{"compound": "trigonal N3YZr2", "space_group": "P-3m1", "method": "r²SCAN", "resistivity at 300 K [μΩ cm]": 19.1}